amorphous Al2O3 with 7.2 OH per nm², surface Al atom (bonded to 5 O, and to O of the adsorbate; 1.9 Å below the adsorbate-free surface's top heavy atom) beside intact adsorbed SiMe3(OEt), coverage 0.90 per nm² | r2SCAN ΔSCF on r2SCAN+rVV10 geometries (remark: its lab check passed, but had no case like this; one small patch, and a learned potential made the glass; the surface is metastable, as it has a lower form) | Al 2p3/2 BE shift from the substrate signal 0.77 eV | initial-state Al 2p3/2 chemical shift referenced to the substrate signal 0.69 eV | final-state contribution to the Al 2p3/2 core-level shift relative to the substrate peak 0.08 eV